optB88-vdW run on orthorhombic Cs2HgIBr3 (#71) finished: E_form = -1.45 eV atom⁻¹
PET-OMAD-S (machine-learned potential) run on orthorhombic Hf2RuN3 (#71) finished: E_form = -1.18 eV atom⁻¹
DFT-r2SCAN run on CuAl2-type Ta2Ni finished: E_form = -0.25 eV atom⁻¹
DFT-r2SCAN run on HfZrTa2Ge2 (I4mm) finished: E_form = -0.67 eV atom⁻¹
PET-OMAD-S+D3(BJ) (machine-learned potential) run on GaBP2 (P3m1) finished: E_form = -0.17 eV atom⁻¹
PET-OMAD-S (machine-learned potential) run on perovskite Ti3AlC finished: E_form = -0.64 eV atom⁻¹
DFT-r2SCAN run on hexagonal TaWCN (#187) finished: E_form = -0.62 eV atom⁻¹
RPA@r2SCAN run on cubic MgNi3B (#221) finished: E_form = -0.20 eV atom⁻¹
DFT (LDA) run on cubic Sr2ScAlO6 (#225) finished: E_form = -3.11 eV atom⁻¹
PET-OMat-S (machine-learned potential) run on FePtCu2 (P4mm) finished: E_form = -0.06 eV atom⁻¹
SevenNet-l3i5 (machine-learned potential) run on Ca2Y6Ga3Si (I4mm) (remark: doubtful: it relaxed to a cell whose proportions differ from the given one's by over 8%) finished: E_form = -0.43 eV atom⁻¹
DFT-r2SCAN run on hexagonal MoAs2 (molybdenum diarsenide) (#194) finished: E_form = -0.20 eV atom⁻¹
DFT-HSE06 run on trigonal CSi3 (#156) finished: E_form = 0.32 eV atom⁻¹
MACE-MPA-0 (machine-learned potential) run on LuSc2N (R-3m) finished: E_form = -0.92 eV atom⁻¹
DFT (LDA) run on Ca3SnPb2Se6 (C2/m) (remark: doubtful: it includes the strain energy of another functional's geometry) finished: E_form = -1.27 eV atom⁻¹
PET-OMat-S (machine-learned potential) run on Ta3RuCd2 (P4/mmm) finished: E_form = 0.13 eV atom⁻¹